AlInSeTe2, sheet by RPBE -> average DOS within approximately ±0.2 eV of the Fermi level 0.278 states/eV per atom